Calculations on Ba(CN)<sub>2</sub> in No. 137 with r2SCAN yield a density of 2.91 g/cm³, an energy above competing phases of 339 meV/atom and a cohesive energy of 5.78 eV/atom.

With r2SCAN, we obtain for LiMoF<sub>4</sub> in No. 13 a density of 4.60 g/cm³ and a cohesive energy of 4.57 eV/atom.

With PBE, we obtain for GdPaO<sub>4</sub> in No. 166 a density of 9.30 g/cm³, an energy above competing phases of -147 meV/atom and a cohesive energy of 7.53 eV/atom.

With r2SCAN, we obtain for ScHf4N5 in I4/m a density of 11.95 g/cm³, a cohesive energy of 7.33 eV/atom and a states at Fermi level of 0.27 per eV per atom.